r2SCAN+D3(BJ) gives Rb₂LiAgThO₄ (space group No. 8) (remark: doubtful: the cell and its end members may not have kept one structure) an energy of mixing from Rb2Li2ThO4 and Rb2Ag2ThO4 in the C2/m structure of 21.84 meV/atom.